Simulation summary

| Formula | Space group | Case | Method | Result |
|---|---|---|---|---|
| ReTiS2Se2 | P3m1 | - | PW91 | DOS within ~0.2 eV of EF 0.726 states/eV per atom; spin polarisation of the electronic states near the Fermi level 51.64 %; maximum spin magnetic moment on a single atom 0.612 Bohr magnetons |
| NaPb | P4/mmm | - | revPBE | DOS within ~0.2 eV of EF 0.493 states/eV per atom |
| tetragonal CoNiSi2 | P4mm, tetragonal | - | DFT (PBEsol) | DOS within ~0.2 eV of EF 0.466 states/eV per atom; average Fermi velocity 3.349 10⁵ m/s |
| cubic perovskite CaCoO3 | - | - | revPBE | DOS within ~0.2 eV of EF 0.656 states/eV per atom; spin polarisation of the electronic states near the Fermi level -76.42 %; maximum spin magnetic moment on a single atom 1.787 Bohr magnetons |
| tetragonal Pb2TiNbO6 | P4/mmm, tetragonal | -3% uniaxial strain along [110] | PW91 | DOS within ~0.2 eV of EF 0.249 states/eV per atom; axial stress under uniaxial loading (tensile positive) -5.258 GPa |
| hexagonal La2Tl | P63/mmc, hexagonal | - | DFT (PBEsol) | DOS within ~0.2 eV of EF 1.541 states/eV per atom |
| PtPd3Ni2Si3 | Amm2 | +3% uniaxial strain along [100], other dimensions held | DFT (PBEsol) | DOS within ~0.2 eV of EF 0.235 states/eV per atom; energy difference ΔE with respect to the unstrained lattice 8.186 meV/atom; axial stress under uniaxial loading (tensile positive) 6.710 GPa |
| tetragonal TiNbCo6 | P4/mmm, tetragonal | - | PW91 | DOS within ~0.2 eV of EF 1.028 states/eV per atom |
| ReVS2Se2 | P3m1 | at 1.5 GPa | DFT-LDA | DOS within ~0.2 eV of EF 0.859 states/eV per atom |
| rutile VO2 | - | - | r2SCAN meta-GGA | DOS within ~0.2 eV of EF 0.772 states/eV per atom |
| Ni2AlAs | Pmn21 | +1.6% biaxial strain in the (001) plane | RPBE | DOS within ~0.2 eV of EF 0.319 states/eV per atom |
| orthorhombic WMo6 | Fmmm, orthorhombic | -1% biaxial strain in the (010) plane | DFT (PBEsol) | DOS within ~0.2 eV of EF 0.562 states/eV per atom; energy difference ΔE with respect to the unstrained lattice 4.769 meV/atom; avg. in-plane stress (+ = tension) -4.983 GPa |